product complex for the gas-phase protonolysis reaction PtF6 + HCl → PtClF5 + HF, triplet state / ωB97X-D3(BJ) / ΔS with respect to the free reactants at 298 K and 1 bar -106.6 J/(mol K) / d(F–H) of the additional bond between the reactants 1.49 angstrom / Mayer bond order of the additional F–H bond between the two reactants 0.14 / d(F–Cl) of the additional bond between the reactants 2.31 angstrom / Mayer bond order of the additional F–Cl bond between the two reactants 0.26 / Hirshfeld group charge Q of the atoms originating from the first reactant -0.35 e
reactant complex of the gas-phase protolysis Ti(N(CH3)2)2Cl2 + CH3OH → Ti(N(CH3)2)2(CH3O)Cl + HCl, multiplicity: singlet / ωB97X-D3(BJ) / ΔS with respect to the free reactants at 298 K and 1 bar -167.9 J/(mol K) / Hirshfeld group charge Q of the atoms originating from the first reactant -0.17 e
product complex (PC) of the gas-phase protolysis reaction Zr(N(CH3)2)4 + HI → Zr(N(CH3)2)3I + HN(CH3)2, multiplicity: singlet / ωB97X-D3(BJ) / ΔS with respect to the free reactants at 298 K and 1 bar -163.1 J/(mol K) / Hirshfeld group charge Q of the atoms originating from the first reactant 0.15 e
reactant complex of the gas-phase abstraction Pt(MeCp)(CH3)3 + CF3 → Pt(cyclo[C(CH2)CHCHCHCH])(CH3)3 + CHF3, doublet spin state / ωB97X-D3(BJ) / ΔS with respect to the free reactants at 298 K and 1 bar -143.3 J/(mol K) / Hirshfeld group charge Q of the atoms originating from the first reactant -0.05 e / excess of spin-up over spin-down electrons on the first reactant's atoms 0.01
product adduct of the vapor-phase abstraction step Al(CH3)2Cl + O → Al(CH2)(CH3)Cl + OH, triplet state / ωB97X-D3(BJ) / ΔS with respect to the free reactants at 298 K and 1 bar -96.6 J/(mol K) / d(Al–O) of the additional bond between the reactants 1.70 angstrom / Mayer bond order of the additional Al–O bond between the two reactants 1.21 / Hirshfeld group charge Q of the atoms originating from the first reactant 0.42 e / excess of spin-up over spin-down electrons on the first reactant's atoms 1.96
the product complex of the gas-phase protolysis V(N(CH3)2)4 + CH3OH → V(N(CH3)2)3(CH3O) + HN(CH3)2, doublet / ωB97X-D3(BJ) / ΔS with respect to the free reactants at 298 K and 1 bar -158.9 J/(mol K) / Hirshfeld group charge Q of the atoms originating from the first reactant 0.09 e / excess of spin-up over spin-down electrons on the first reactant's atoms 0.98